Simulation summary

Crystal  Method  Result
oxygen on Ru(0001)  BEEF-vdW (VASP)  O adsorption energy at 1/4 ML coverage -2.70 eV; differential O adsorption energy from 1/4 to 1/2 ML -2.13 eV; change in work function at a coverage of 1/4 monolayer 0.35 eV; perpendicular stretch frequency ν⊥ of O adatoms at 1/4 ML 469 cm⁻¹
atom of carbon in a cavity of the amorphous Ti0.50(Si,Ge)0.50 overlayer at its junction with Si0.5Ge0.5 (site 1 of sample 22, coordination shell of 1 Ti and 2 Ge)  PET-MAD (a learned potential, unrelaxed)  E_seg (bulk → site) 1.14 eV
H migration along the Si⁰–Si²⁺–CH2 pathway (CH2 in place of O) at the Si(110)/SiO2 interface (model H, entry 20, Si–Si distance 2.40 Å, Si–O–Si angle 129°) under +3.0% strain  PET-MAD (a learned potential)  reaction energy of the hop 0.842 eV; migration barrier height ΔEm 1.69 eV
Si-site Sb at the junction of amorphous Ti0.50(Si,Ge)0.50 with Si0.5Ge0.5 (sample no. 2, layer 5, site no. 1, local environment: 2 Ge, 2 Si)  PET-MAD (a learned potential, unrelaxed)  E_seg (bulk → site) 0.038 eV
H hopping along Si⁰-Si¹⁺-O at a thick Si(001)/SiO2 interface, model H (entry 29: Si-Si 2.36 Å, Si-O-Si 145°)  PET-MAD (a learned potential)  energy of formation relative to the atom in the silicon crystal -0.369 eV; migration barrier height ΔEm 1.12 eV
B in a void of the film (site 1, with 1 Ti as neighbours) at a contact of amorphous Ti0.50Si0.50 on Si, sample 22  r2SCAN (VASP, relaxed)  E_seg (bulk → site) 0.172 eV; change in electron Schottky barrier height -0.00961 eV; dopant-induced volume change 4.75 Å3
insertion reaction InH + ClH2Si–Cl → ClH2Si–InH–Cl  CCSD(T) (Psi4, jul-cc-pV(D+d)Z)  energy of the insertion transition state relative to the free reactants 68.02 kJ mol⁻¹; ΔEr -46.35 kJ mol⁻¹
the insertion of B(OH) into H3Si-SiH3  r2SCAN (Psi4)  ΔEr -191.38 kJ mol⁻¹; ΔEST of the inserting species 242.30 kJ mol⁻¹
Sn for Si in the film (site 7, with 7 Ti and 1 Si as neighbours) at a contact of amorphous Ti0.50Si0.50 on Si, sample 15  PET-MAD (a learned potential, unrelaxed)  E_seg (bulk → site) -0.338 eV
O-covered Mg–Pb–Mg(0001) surface under a strain of +6%  BEEF-vdW (VASP, free layers: 2, layers: 4, spin orbit: False)  O adsorption energy at 1/4 ML coverage -4.39 eV; differential O adsorption energy from 1/4 to 1/2 ML -4.64 eV
Si-site P at the junction of amorphous Ti0.50(Si,Ge)0.50 with Si0.5Ge0.5 (sample no. 2, layer 4, site no. 1, local environment: 1 Ge, 3 Si)  r2SCAN (our DFT code, unrelaxed)  E_seg (bulk → site) -0.171 eV; change in electron Schottky barrier height -0.438 eV
Σ17(410) grain boundary in Mo with a vacancy at the loose site  PET-MAD (a learned potential)  segregation energy normalized by the number of defects 0.497 eV; GB energy 3.08 J/m²; grain boundary excess volume 0.533 Å
Ge diffusion jump via O-Zn-O, with Zn occupying the Si⁴⁺ site, in SiO2/Si(001) interface model B (around site 8, ∠Si-O-Si = 134° and 144°)  PET-MAD (a learned potential)  energy of formation relative to the atom in the silicon crystal -0.0932 eV; migration barrier height ΔEm 1.32 eV
O jump through the O-Si(IV)-O unit at site 58 (Si-O-Si bond angles 130° and 125°) in model G of amorphous SiO2 subjected to a strain of +3.0%  PET-MAD (a learned potential)  reaction energy of the hop -0.162 eV; migration barrier height ΔEm 1.57 eV
Pb hopping along Si⁰-Sn(for Si³⁺)-O at a Si(001)/SiO2 interface, model A (entry 5: Si-Si 2.33 Å, Si-O-Si 131°) at +4.2% strain  PET-MAD (a learned potential)  energy of formation relative to the atom in the silicon crystal 2.72 eV; reaction energy of the hop -1.74 eV
Se in a void of the film (site 3, with 1 Ti and 6 Si as neighbours) at a contact of amorphous Ti0.50Si0.50 on Si, sample 22  r²SCAN  dopant-induced volume change 14.0 Å3; residual energy E_res after removing the dopant 0.0018 eV; magnitude of the irreversible volume change left after dopant removal 0.20 Å3